Calculated properties

Al6TeS2Se3, freestanding sheet; PBEsol+D3(BJ) (remark: doubtful: it includes the strain energy of another functional's geometry); alloy formation energy referenced to the corresponding Al2TeSe and Al2SSe sheets: -14.91 meV/atom